[r2SCAN+U] monoclinic Gd2MoO6 (100) surface, on: anion: adsorption energy of atomic hydrogen on a surface anion = -0.41 eV
[r²SCAN] La2Pt2O7 (331) surface [#227] (remark: may be polar): surface energy = 1.3 J/m^2
[r2SCAN+rVV10] potassium sulfide [#194]: net magnetization = 0.0 μB/atom
[r2SCAN+rVV10] Hg3SeS2 [#5]: formation enthalpy = -0.2 eV atom⁻¹
[r2SCAN+rVV10] AgInGeSe4 (100) surface [#82]: surface energy = 0.7 J/m^2
[HSE] GdTa3O9 [#11]: calculated band gap Eg = 4.9 eV
[r2SCAN+rVV10] defect chalcopyrite HgAl2Se4 (100) surface [#82]: surface energy = 0.6 J/m^2
[r²SCAN] Nb5Sn [#65]: net magnetization = 0.0 μB/atom